* Y3Pd2PtAl3 in P-62m, no spin: r²SCAN mean atomic volume 19.8 Å3/atom